Simulation summary

At the DFT-PBEsol level, Tl₃Bi₃Te₅Se (Cm) shows a lowest ω_opt(Γ) (< 0 if imaginary) of 30.76 cm⁻¹.

At the PET-OMAD-S (machine-learned potential) level, ZnTeSe₄ (P2/c) shows a lowest ω_opt(Γ) (< 0 if imaginary) of 29.58 cm⁻¹.

At the SevenNet-0 (machine-learned potential) level, TaPd₈ (I4/mmm) shows a lowest ω_opt(Γ) (< 0 if imaginary) of 66.08 cm⁻¹.

According to DFT-PBEsol, Y₆In₃O₂ (I4/mmm) has a lowest ω_opt(Γ) (< 0 if imaginary) of 47.45 cm⁻¹.